When the etch step (*O)3SiF + H2O(g) → (*O)2SiF(OH) + *OH (H2O breaking the Si-O back bond) on SiO₂(101) (α-cristobalite, 4.9 F/nm²) (1.63 nm² cell) is calculated with r2SCAN+rVV10, the ΔZPE‡ (relative to the adsorbed state) is -0.06 eV, the transition-state ZPVE relative to that of the separated reactants is 0.00 eV, the ΔZPE_ads (before reaction) is 0.06 eV and the ZPE correction to the reaction energy (separated reactants → product) is 0.10 eV.
We ran r2SCAN+rVV10 on the reaction Si3H8(g) + H* → SiH3* + Si2H6(g) (exchange with a surface group; the molecule's Si atom gives one of its own H atoms to the leaving group, and takes the surface's) at a surface Si atom on hydrogen-terminated Si(001)-2×1 surface (2.36 nm² cell) and found that its ΔZPE‡ (transition state minus adsorbed state) is -0.05 eV, its change in the transition-state energy on including ZPE, versus separated reactants is -0.01 eV, its ΔE_ZPE of adsorption, prior to reaction is 0.04 eV and its ZPE(separated products) − ZPE(separated reactants) is 0.00 eV.
We ran r2SCAN+rVV10 on the reaction H* + H* → H2(g) (recombinative desorption) at neighbouring atoms of two dimers in one row (Ge-H and Ge-H) on H-covered Si(001)-2×1, with its top two layers of Ge (2.36 nm² cell) and found that its change in activation barrier due to zero-point energy is -0.07 eV and its zero-point vibrational energy (ZPVE) correction to the reaction energy for forming the separated products is -0.14 eV.
We ran r2SCAN+rVV10 on the reaction SiCl2(g) + H* → SiHCl2* (insertion in a surface bond) at a surface Si atom on Si(001)-2x1:H containing one C atom in the subsurface position right below the reaction site (2.36 nm² cell) and found that its ΔZPE‡ (transition state minus adsorbed state) is -0.02 eV, its change in the transition-state energy on including ZPE, versus separated reactants is -0.01 eV, its ΔE_ZPE of adsorption, prior to reaction is 0.01 eV and its zero-point energy correction to the reaction energy from the separated reactants to the product is 0.07 eV.
When the reaction Ge-H* + ZnEt2 → Ge-ZnEt* + C2H6 (ligand exchange on a hydrogen-ended surface) on Ge(100)-(2×1):H, one H per surface dimer atom (1.28 nm² cell) is calculated with r2SCAN+rVV10, the ΔZPE‡ (transition state minus adsorbed state) is -0.03 eV, the change in the transition-state energy on including ZPE, versus separated reactants is -0.03 eV, the ΔE_ZPE of adsorption, prior to reaction is 0.00 eV and the ZPE(separated products) − ZPE(separated reactants) is 0.09 eV.